- gaseous TeH(NiPr2)⁺, doublet, cation of: (diisopropylamido)hydridotellurium: ωB97X-D3(BJ) (remark: the ion is at best metastable) distance from central Te to ligand H 1.651 Å, r(Te-N) 1.961 Å, H-Te-N bond angle 93 degrees